initially clean NbN(100) after adsorption of 10.3 H atoms per nm², 0.78 nm² cell by r2SCAN+rVV10 (remark: a rebuilt layer, which a real surface needn't reach; from a provisional projection) => average ICOHP of the H-Nb bonds for added H coordinated to 1 Nb -3.65 eV, mean BO(H–Nb) by ICOBI, added H bonded to 1 Nb 0.69